With r2SCAN+rVV10, we obtain for Cl<sub>6</sub>H<sub>8</sub>N<sub>2</sub>Re [Fm-3m] an absolute value of the spin moment μ<sub>S</sub> at the Re site (SOC included) of 1.78 μB.
With r2SCAN+U, we obtain for MoNaO<sub>8</sub>PuS [I-4] an absolute value of the spin moment μ<sub>S</sub> at the Pu site (SOC included) of 4.28 μB and a total spin magnetization with SOC of 4.84 μB per formula unit.
With r2SCAN+U, we obtain for Cl<sub>6</sub>NpPbRb [P-31c] an absolute value of the spin moment μ<sub>S</sub> at the Np site (SOC included) of 3.58 μB and a total spin magnetization with SOC of 3.88 μB per formula unit.
With r²SCAN, we obtain for FrAm(PO4)2 [C2/m] an absolute value of the spin moment μ<sub>S</sub> at the Am site (SOC included) of 3.94 μB and a total spin magnetization with SOC of 3.86 μB per formula unit.